r2SCAN predicts that Ce$_{2}$YCd$_{9}$ (Immm) (remark: doubtful: it includes the strain energy of another functional's geometry) has an energy of mixing from CeCd3 and YCd3 in the Fm-3m structure of 1.687 meV/atom.